With GGA-PBEsol, we obtain for the Ruddlesden-Popper phase Sr5Ti4O13 ((001) film clamped to the lattice of SrRuO3, space group Cc, the ideal Ruddlesden-Popper cell's axes a ≤ b) (remark: the same calculation in r2SCAN+rVV10 missed its lab check; functionals disagree on whether it's polar; the cell is polar, so this may be a frozen ferroelectric's response; its symmetry isn't settled; r2SCAN+rVV10 missed a lab check of how strain shifts anatase's soft mode) a soft-mode frequency along a of 58 cm-1, a soft-mode frequency along b of 58 cm-1, a soft-mode frequency along c of 170 cm-1, a soft-mode share of the ionic permittivity along a of 0.22, a soft-mode share of the ionic permittivity along b of 0.22 and a soft-mode share of the ionic permittivity along c of 0.12.
Calculations on perovskite-phase SrHfO3 with 2 tantalum substituted for hafnium and 1 strontium vacancy for every 8 formula units (most favorable arrangement found, cell and ions relaxed, space group P1, referred to pseudo-cubic axes a ≤ b ≤ c) with GGA-PBEsol (remark: the same calculation in r2SCAN+rVV10 missed its lab check; the cell is polar, so this may be a frozen ferroelectric's response) yield a soft-mode frequency along a of 187 cm-1, a soft-mode frequency along b of 90 cm-1, a soft-mode frequency along c of 199 cm-1, a soft-mode share of the ionic permittivity along a of 0.19, a soft-mode share of the ionic permittivity along b of 0.15 and a soft-mode share of the ionic permittivity along c of 0.11.
With GGA-PBEsol, we obtain for rutile TiO2 with 1 Ti replaced by Al and 1 by Ta in a supercell of 8 formula units (most stable configuration found, (110)-oriented film coherently strained on RuO2, Cm symmetry, ideal rutile axes with a ≤ b) (remark: the same calculation in r2SCAN+rVV10 missed its lab check; for one orientation of the dopants; the cell is polar, so this may be a frozen ferroelectric's response; r2SCAN+rVV10 missed a lab check of how strain shifts anatase's soft mode; undoped rutile TiO2 comes out much too soft) a soft-mode frequency along a of 91 cm-1, a soft-mode frequency along b of 91 cm-1, a soft-mode frequency along c of 81 cm-1, a soft-mode share of the ionic permittivity along a of 0.19, a soft-mode share of the ionic permittivity along b of 0.19 and a soft-mode share of the ionic permittivity along c of 0.14.
With DFT-LDA, we obtain for anatase-type TiO2 with Si occupying 1 of the Ti sites in 16 formula units (P-4m2, cell relaxed at zero pressure, axes as in ideal anatase with a ≤ b) (remark: the same calculation in r2SCAN+rVV10 missed its lab check) a soft-mode frequency along a of 245 cm-1, a soft-mode frequency along b of 245 cm-1, a soft-mode frequency along c of 328 cm-1, a soft-mode share of the ionic permittivity along a of 0.13, a soft-mode share of the ionic permittivity along b of 0.13 and a soft-mode share of the ionic permittivity along c of 0.15.
With GGA-PBEsol, we obtain for perovskite SrTiO3 with 3 Ba for Sr in 4 formula units (lowest arrangement found, (110) film at -2% biaxial strain, space group Pmm2, pseudocubic axes a ≤ b) (remark: the same calculation in r2SCAN+rVV10 missed its lab check; for one orientation of the dopants; the cell is polar, so this may be a frozen ferroelectric's response; r2SCAN+rVV10 missed a lab check of how strain shifts anatase's soft mode; omits the quantum motion that keeps real SrTiO3 non-polar) a soft-mode frequency along a of 180 cm-1, a soft-mode frequency along b of 180 cm-1, a soft-mode frequency along c of 108 cm-1, a soft-mode share of the ionic permittivity along a of 0.19, a soft-mode share of the ionic permittivity along b of 0.19 and a soft-mode share of the ionic permittivity along c of 0.11.
With DFT-LDA, we obtain for (Ta, N) co-substituted perovskite SrHfO3 (1 Ta on Hf sites and 1 N on O sites per 8 formula units) (most favorable arrangement found, cell and ions relaxed, space group P1, referred to pseudo-cubic axes a ≤ b ≤ c) (remark: the same calculation in r2SCAN+rVV10 missed its lab check; the cell is polar, so this may be a frozen ferroelectric's response) a soft-mode frequency along a of 132 cm-1, a soft-mode frequency along b of 192 cm-1, a soft-mode frequency along c of 192 cm-1, a soft-mode share of the ionic permittivity along a of 0.15, a soft-mode share of the ionic permittivity along b of 0.11 and a soft-mode share of the ionic permittivity along c of 0.19.
With r²SCAN+rVV10, we obtain for the perovskite modification of SrTiO3 ((001) thin film with in-plane lattice fixed to that of SrVO3, I4cm structure, pseudocubic frame with a ≤ b) (remark: this method missed its lab check; the cell is polar, so this may be a frozen ferroelectric's response; r2SCAN+rVV10 missed a lab check of how strain shifts anatase's soft mode; omits the quantum motion that keeps real SrTiO3 non-polar) a soft-mode frequency along a of 151 cm-1, a soft-mode frequency along b of 151 cm-1, a soft-mode frequency along c of 138 cm-1, a soft-mode share of the ionic permittivity along a of 0.35, a soft-mode share of the ionic permittivity along b of 0.35 and a soft-mode share of the ionic permittivity along c of 0.28.
Calculations on rutile TiO2 with 3 Ti replaced by Si in a supercell of 8 formula units (one quasi-random cell, stress-free, space group P-1, the ideal rutile cell's axes a ≤ b) with GGA-PBEsol (remark: the same calculation in r2SCAN+rVV10 missed its lab check; functionals give different space groups; undoped rutile TiO2 comes out much too soft) yield a soft-mode frequency along a of 109 cm-1, a soft-mode frequency along b of 109 cm-1, a soft-mode frequency along c of 255 cm-1, a soft-mode share of the ionic permittivity along a of 0.23, a soft-mode share of the ionic permittivity along b of 0.33 and a soft-mode share of the ionic permittivity along c of 0.16.
With r²SCAN+rVV10, we obtain for Be-doped rock-salt MgO (2 Be replacing Mg in 16 formula units) (one quasi-random cell, (111) film at 0% biaxial strain, space group Cm, pseudocubic axes a ≤ b ≤ c) (remark: this method missed its lab check; r2SCAN+rVV10 missed a lab check of how strain shifts anatase's soft mode) a soft-mode frequency along a of 459 cm-1, a soft-mode frequency along b of 459 cm-1, a soft-mode frequency along c of 409 cm-1, a soft-mode share of the ionic permittivity along a of 0.13, a soft-mode share of the ionic permittivity along b of 0.12 and a soft-mode share of the ionic permittivity along c of 0.37.
With GGA-PBEsol, we obtain for Be-doped rock-salt MgO (8 Be replacing Mg in 16 formula units) (most favorable arrangement found, cell and ions relaxed, space group P1, referred to pseudo-cubic axes a ≤ b ≤ c) (remark: the same calculation in r2SCAN+rVV10 missed its lab check; the rock-salt cell is probably only metastable; the rock-salt cell is far from its ideal form) a soft-mode frequency along a of 201 cm-1, a soft-mode frequency along b of 134 cm-1, a soft-mode frequency along c of 307 cm-1, a soft-mode share of the ionic permittivity along a of 0.10, a soft-mode share of the ionic permittivity along b of 0.15 and a soft-mode share of the ionic permittivity along c of 0.12.
Calculations on CaTiO3 perovskite containing 1 titanium vacancy and 2 oxygen vacancies per 8 formula units (most favorable arrangement found, cell and ions relaxed, space group P1, referred to pseudo-cubic axes a ≤ b ≤ c) with r²SCAN+rVV10 (remark: this method missed its lab check; the cell is polar, so this may be a frozen ferroelectric's response) yield a soft-mode frequency along a of 89 cm-1, a soft-mode frequency along b of 129 cm-1, a soft-mode frequency along c of 75 cm-1, a soft-mode share of the ionic permittivity along a of 0.15, a soft-mode share of the ionic permittivity along b of 0.21 and a soft-mode share of the ionic permittivity along c of 0.26.
With r²SCAN+rVV10, we obtain for a rutile TiO2 supercell (8 formula units) containing 1 oxygen vacancy and 2 Ga substituting for Ti (lowest-energy configuration found, (110) film epitaxially strained to RuO2, space group P1, axes of the ideal rutile cell with a ≤ b) (remark: this method missed its lab check; for one orientation of the dopants; the cell is polar, so this may be a frozen ferroelectric's response; r2SCAN+rVV10 missed a lab check of how strain shifts anatase's soft mode; undoped rutile TiO2 comes out much too soft) a soft-mode frequency along a of 78 cm-1, a soft-mode frequency along b of 78 cm-1, a soft-mode frequency along c of 113 cm-1, a soft-mode share of the ionic permittivity along a of 0.16, a soft-mode share of the ionic permittivity along b of 0.34 and a soft-mode share of the ionic permittivity along c of 0.33.